Calculated properties

## loss of H⁺ from [AlCl(H2O)5]²⁺ to form [AlCl(OH)(H2O)4]⁺ in aqueous solution
ωB97M-V/SMD//B3LYP-D4 with 12 explicit outer waters plus a DLPNO-CCSD(T) correction found without them results
remark: the same calculation in ωB97M-V/SMD missed its lab check; the method's mean absolute error on like measurements is 1.9 log units
pK_a at 25 °C: 5.2

## [Cu(C3H2O4)(H2O)3] = [Cu(C3H2O4)(OH)(H2O)2]⁻ + H⁺ in aqueous solution, ligand, in any protonation state: malonate
r2SCAN-D4/SMD//B3LYP-D4 with 12 explicit outer waters results
remark: the same calculation in ωB97M-V/SMD missed its lab check; the method's mean absolute error on like measurements is 2.6 log units
pK_a at 25 °C: 7.2

## loss of H⁺ from [CrF(H2O)5]²⁺ to form [CrF(OH)(H2O)4]⁺ in aqueous solution
r2SCAN-D4/SMD//B3LYP-D4 with no outer waters and a literature proton hydration energy results
remark: the same calculation in ωB97M-V/SMD missed its lab check; the method's mean absolute error on like measurements is 4.0 log units
pK_a at 25 °C: 0.4

## the aqueous equilibrium [Mn(C3H4N2)(H2O)5]²⁺ ⇌ [Mn(C3H4N2)(OH)(H2O)4]⁺ + H⁺, ligand, in any protonation state: pyrazole
r2SCAN-D4/SMD//B3LYP-D4 with no outer waters and a literature proton hydration energy results
remark: the same calculation in ωB97M-V/SMD missed its lab check; the method's mean absolute error on like measurements is 4.0 log units
pK_a at 25 °C: 9.7

## aqueous reaction of [Si(C2O4)(OH)3]⁻ with H2O to give [Si(C2O4)(OH)4]²⁻ and H⁺, ligand, in any protonation state: oxalate
ωB97M-V/SMD//B3LYP-D4 with 12 explicit outer waters plus a DLPNO-CCSD(T) correction found without them results
remark: the same calculation in ωB97M-V/SMD missed its lab check; the method's mean absolute error on like measurements is 1.9 log units
pK_a at 25 °C: 10.1

## acid dissociation C4H5O4⁻ ⇌ C4H4O4²⁻ + H⁺ in aqueous solution, ligand, in any protonation state: succinate
PBE0-D3(BJ)/SMD//B3LYP-D4 with 12 explicit outer waters results
remark: the method's mean absolute error on like measurements is 1.6 log units
pK_a at 25 °C: 3.9

## aqueous deprotonation reaction [Ru(OH)3(H2O)3]⁺ → [Ru(OH)4(H2O)2] + H⁺
ωB97M-V/SMD//B3LYP-D4 with no outer waters and a literature proton hydration energy results
remark: this method missed its lab check; the method's mean absolute error on like measurements is 4.1 log units
pK_a at 25 °C: 0.1
standard reaction free energy ΔG° at 25 °C: 0.8 kJ mol⁻¹

## acid dissociation [Y(HO2)2(H2O)5]⁺(aq) ⇌ [Y(HO2)2(OH)(H2O)3](aq) + H2O + H⁺(aq), ligand, in any protonation state: peroxide
r2SCAN-D4/SMD//B3LYP-D4 with 12 explicit outer waters results
remark: the same calculation in ωB97M-V/SMD missed its lab check; the method's mean absolute error on like measurements is 2.6 log units
pK_a at 25 °C: 5.8

## the aqueous equilibrium [SnCl(OH)3(H2O)2] ⇌ [SnCl(OH)4(H2O)]⁻ + H⁺
DLPNO-CCSD(T)/CBS//B3LYP-D4 plus ωB97M-V/SMD solvation with no outer waters and a literature proton hydration energy results
remark: the same calculation in ωB97M-V/SMD missed its lab check; the method's mean absolute error on like measurements is 4.4 log units
pK_a at 25 °C: 5.3

## the aqueous equilibrium [Mn(H2O)6]³⁺ ⇌ [Mn(OH)(H2O)5]²⁺ + H⁺
r2SCAN-D4/SMD//B3LYP-D4 with 12 explicit outer waters results
remark: the same calculation in ωB97M-V/SMD missed its lab check; the method's mean absolute error on like measurements is 2.6 log units; a structure keeps a stray imaginary mode
pK_a at 25 °C: -3.4

## aqueous H⁺ dissociation ([WO2(OH)2(H2O)2] = [WO3(OH)]⁻ + 2 H2O + H⁺)
r2SCAN-D4/SMD//B3LYP-D4 with 12 explicit outer waters results
remark: the same calculation in ωB97M-V/SMD missed its lab check; the method's mean absolute error on like measurements is 2.6 log units
pK_a at 25 °C: 3.0

## aqueous equilibrium [Al(C2H7O7P2)(H2O)4]²⁺ + H2O ⇌ [Al(C2H6O7P2)(H2O)5]⁺ + H⁺, ligand, in any protonation state: 1-hydroxyethane-1,1-diphosphonate
PBE0-D3(BJ)/SMD//B3LYP-D4 with no outer waters and a literature proton hydration energy results
remark: the same calculation in ωB97M-V/SMD missed its lab check; the method's mean absolute error on like measurements is 4.1 log units
pK_a at 25 °C: -2.4

## the aqueous equilibrium [NbO(C6H5O2)(OH)2(H2O)] ⇌ [NbO(C6H4O2)(OH)2(H2O)]⁻ + H⁺, ligand, in any protonation state: catecholate
LC-ωPBE-D3(BJ)/SMD//B3LYP-D4 with no outer waters and a literature proton hydration energy results
remark: the same calculation in ωB97M-V/SMD missed its lab check; the method's mean absolute error on like measurements is 4.1 log units
pK_a at 25 °C: 2.1

## aqueous-phase deprotonation [Ni(H2O)6]³⁺ → [Ni(OH)(H2O)5]²⁺ + H⁺
ωB97M-V/SMD//B3LYP-D4 with no outer waters and a literature proton hydration energy results
remark: this method missed its lab check; the method's mean absolute error on like measurements is 4.1 log units; a ligand is largely a radical, so the oxidation state is only formal
pK_a at 25 °C: -19.6
standard reaction free energy ΔG° at 25 °C: -111.8 kJ mol⁻¹

## acid dissociation [ZnF(H2O)5]⁺(aq) ⇌ [ZnF(OH)(H2O)3](aq) + H2O + H⁺(aq)
PBE0-D3(BJ)/SMD//B3LYP-D4 with no outer waters and a literature proton hydration energy results
remark: the same calculation in ωB97M-V/SMD missed its lab check; the method's mean absolute error on like measurements is 4.1 log units
pK_a at 25 °C: 9.6

## loss of H⁺ from [Al(HO2)(H2O)5]²⁺ to form [Al(HO2)(OH)(H2O)4]⁺ in aqueous solution, ligand, in any protonation state: peroxide
ωB97M-V/SMD//B3LYP-D4 with 12 explicit outer waters plus a DLPNO-CCSD(T) correction found without them results
remark: the same calculation in ωB97M-V/SMD missed its lab check; the method's mean absolute error on like measurements is 1.9 log units
pK_a at 25 °C: 6.4